Simulation summary

Compound, Space group, Case, Functional, Result
cubic zirconium tungstate, "P213, No. 198", Li_i, "the study of a defect (r²SCAN, against HSE06's band edges, with one trapped carrier's self-interaction removed)", "defect's formation energy in mid-gap, under the growth that favours it -0.42 eV; interstitial's formation energy in mid-gap, from its element -3.14 eV"
Sr5Ga6O14, P21/c, interstitial Li, "the study of a defect (r²SCAN, against HSE06's band edges)", "defect's formation energy in mid-gap, under the growth that favours it -0.21 eV; interstitial's formation energy in mid-gap, from its element -1.48 eV"
α-Al2O3, R-3c, Co on Al's site, "the study of a defect (r²SCAN, against HSE06's band edges)", "defect's formation energy in mid-gap, under the growth that favours it 0.34 eV"
forsterite (magnesium orthosilicate), "Pnma, No. 62", Al_Si, "the study of a defect (r²SCAN, against HSE06's band edges, with one trapped carrier's self-interaction removed)", "defect's formation energy in mid-gap, under the growth that favours it 0.37 eV"
Cd2SnSiAs4, I-4, Sb on Si's site, "the study of a defect (r²SCAN+rVV10, against HSE06's band edges)", "defect's formation energy in mid-gap, under the growth that favours it 0.57 eV"
CaSn(BO3)2, "R-3, No. 148", F_i, "the study of a defect (r²SCAN, against HSE06's band edges)", "defect's formation energy in mid-gap, under the growth that favours it 1.81 eV; mid-gap cost of interstitial F from its element -1.19 eV"
Ag2HgSiTe4, I-42m, Rh on Ag's site, "the study of a defect (r²SCAN+rVV10, against HSE06's band edges)", "defect's formation energy in mid-gap, under the growth that favours it 2.29 eV"
CuAu-ordered InGaSb2, P-4m2, interstitial S, "the study of a defect (r²SCAN+rVV10, against HSE06's band edges)", "defect's formation energy in mid-gap, under the growth that favours it 1.92 eV; interstitial's formation energy in mid-gap, from its element 0.78 eV"
Zn2GaO2N, "Cmc21, No. 36", H_i, "the study of a defect (r²SCAN, against HSE06's band edges)", "defect's formation energy in mid-gap, under the growth that favours it 0.47 eV"
BeZnGe2As4, "I-42m, No. 121", Cu_Ge, "the study of a defect (r²SCAN, against HSE06's band edges)", "defect's formation energy in mid-gap, under the growth that favours it 1.74 eV"
Bi2Ge3O9, P63/m, Mg on Ge's site, "the study of a defect (r²SCAN, against HSE06's band edges, with one trapped carrier's self-interaction removed)", "defect's formation energy in mid-gap, under the growth that favours it 1.60 eV; defect's formation energy in mid-gap on its cheapest site, under the growth that favours it 1.60 eV"
CuAl3P2Se2, P-4m2, Al on Cu's site, "the study of a defect (r²SCAN, against HSE06's band edges)", "defect's formation energy in mid-gap, under the growth that favours it 1.24 eV"